Calculated properties

At the r²SCAN-L level, Ni6IrCo (P4/mmm) (remark: doubtful: it includes the strain energy of another functional's geometry) shows an E_form of 0.04 eV/atom. According to GGA-PBEsol, pyrochlore Lu2V2O7 (Fd-3m) (spins ferromagnetic) has an E_form of -2.99 eV/atom. According to r2SCAN meta-GGA, SbCuTe2 (P21/m) has an E_form of -0.07 eV/atom. According to r²SCAN+D4+SOC, Al₅GaP₅As (P1, triclinic) has an E_form of -0.68 eV/atom. At the r2SCAN meta-GGA level, Ca₃MgZn₂N₂Bi₂ (Pm, monoclinic) shows an E_form of -0.67 eV/atom. At the RPA@r²SCAN level, CdGa₂ (I4/mmm, tetragonal) shows an E_form of 0.09 eV/atom. At the vdW-DF2 level, RuGe₂ (Cmce, orthorhombic) (remark: doubtful: it includes the strain energy of another functional's geometry) shows an E_form of 0.22 eV/atom. According to rev-vdW-DF2, Ag2ZnGeSe3Te (Cm) (remark: doubtful: it includes the strain energy of another functional's geometry) has an E_form of -0.21 eV/atom. According to PET-MAD-S 1.6 (machine-learned potential), YAl₁₂ (Fm3̄m, cubic) has an E_form of 0.32 eV/atom. According to rev-vdW-DF2, WMn3Te8 (R-3m) has an E_form of -0.07 eV/atom. According to GGA-PBEsol, NbRu₅Ge₄ (P4/mmm, tetragonal) has an E_form of -0.29 eV/atom. According to r2SCAN meta-GGA, Sn₄Pb₂S₃Te₃ (P3m1, trigonal) has an E_form of -0.39 eV/atom. According to WC, Ge3Bi6SbAs2 (C2/m) (remark: doubtful: it includes the strain energy of another functional's geometry) has an E_form of 0.11 eV/atom. According to GGA-PBEsol, TiCo₃ (R3̄m, rhombohedral) has an E_form of -0.27 eV/atom. According to HSE06 hybrid DFT, Mg₅In (Amm2, orthorhombic) has an E_form of -0.05 eV/atom. According to rMS-RPBEl, LiCoC₂O₆ (R3̄, rhombohedral) (remark: doubtful: it includes the strain energy of another functional's geometry) has an E_form of -1.31 eV/atom. At the HSE06 hybrid DFT level, Zr₂Co₃Ni (R3̄m, rhombohedral) shows an E_form of 0.10 eV/atom. At the MACE-MPA-0 (machine-learned potential) level, MgZnIn₄Se₈ (R3m, rhombohedral) shows an E_form of -0.60 eV/atom. According to r2SCAN meta-GGA, ZnGa₃ (Cmmm, orthorhombic) has an E_form of 0.12 eV/atom. According to r2SCAN meta-GGA, UCo₄Al (F4̄3m, cubic) has an E_form of -0.06 eV/atom. According to PET-OMat-S (machine-learned potential), PdSiS (Pca21) has an E_form of -0.50 eV/atom. At the SCAN+rVV10 level, La5Ag2Sn (I4/mcm) (remark: doubtful: it includes the strain energy of another functional's geometry) shows an E_form of -0.43 eV/atom. According to SevenNet-0 (machine-learned potential), InSbP₂O₈ (C2/m, monoclinic) has an E_form of -1.82 eV/atom. At the DFT-LDA level, TaW₄ (I4/m, tetragonal) (remark: doubtful: it includes the strain energy of another functional's geometry) shows an E_form of -0.07 eV/atom. At the r²SCAN+D3(BJ) level, C14N2H6SeS (P1) shows an E_form of 0.04 eV/atom. At the r2SCAN meta-GGA level, In₄AlAsSb₄ (R3m, rhombohedral) shows an E_form of -0.27 eV/atom. According to DFT-LDA, PdNiInSb (P4mm, tetragonal) (remark: doubtful: it includes the strain energy of another functional's geometry) has an E_form of -0.17 eV/atom. At the r2SCAN meta-GGA level, Hg2Mg3Se4Te (Imm2) shows an E_form of -0.91 eV/atom. According to HSE06 hybrid DFT, Mg₂SnZn₂Te₅ (I4̄m2, tetragonal) has an E_form of -0.61 eV/atom. According to GGA-PBEsol, YGaSiGe (P4/mmm, tetragonal) has an E_form of -0.47 eV/atom. At the PET-OMat-S (machine-learned potential) level, RuNi5Si6 (Pmm2) (remark: doubtful: it relaxed to a cell whose proportions differ from the given one's by over 8%) shows an E_form of -0.47 eV/atom. According to GGA-PBEsol, Ba3Sr2CdO6 (C2) has an E_form of -2.41 eV/atom.